α-gallium nitride, complex of Ga-site Ca and interstitial Li (Ca_Ga–Liᵢ), charge +1, spin 1/2, about Cs symmetry, nucleus: Ga with 4 N at 1.93 to 1.95 Å, 3.27 Å from the atom with the most spin / PBEsol on HSE06 geometries (remark: the isotropic part lacks core polarization) / gallium-69 contact hyperfine constant -14.8 MHz / axial hyperfine coupling constant b of ⁶⁹Ga (with A∥ = a + 2b) 0.54 MHz
β-gallium oxide (C2/m), complex of Ga-site Be and Ga-site Ca (Be_Ga–Ca_Ga), charge -1, spin 1/2, on the Ga site with 4 O at a mean 1.84 Å and the Ga site with 6 O at a mean 2.00 Å, about C1 symmetry, nucleus: Ga with 6 O at 1.92 to 2.08 Å, 4.0 Å from the atom with the most spin / r²SCAN on HSE06 geometries (remark: the isotropic part lacks core polarization; in a test radical the isotropic part was over 25% off the all-electron value) / gallium-69 contact hyperfine constant -16.3 MHz / axial hyperfine coupling constant b of ⁶⁹Ga (with A∥ = a + 2b) 0.84 MHz
3C-gallium phosphide, complex of P-site N and P-site O (N_P–O_P), charge 0, spin 1/2, about Cs symmetry, nucleus: Ga with 1 N at 2.05 Å and 2 P at 2.43 Å, with the most spin / r²SCAN on HSE06 geometries (remark: the isotropic part lacks core polarization; in a test radical the isotropic part was over 25% off the all-electron value) / gallium-69 contact hyperfine constant 2251 MHz / axial hyperfine coupling constant b of ⁶⁹Ga (with A∥ = a + 2b) 77.7 MHz
zinc-blende gallium arsenide, Ga-site Au (Au_Ga), charge 0, spin 1, about C3v symmetry, nucleus: Ga with 4 As at 2.43 to 2.45 Å, 4.12 Å from the atom with the most spin, mean of 3 alike / r²SCAN on HSE06 geometries (remark: the ground state is unsure; sensitive to the k-mesh; rough, as it's sensitive to the k-mesh; the isotropic part lacks core polarization; in a test radical the isotropic part was over 25% off the all-electron value) / gallium-69 contact hyperfine constant -13.6 MHz / axial hyperfine coupling constant b of ⁶⁹Ga (with A∥ = a + 2b) -0.39 MHz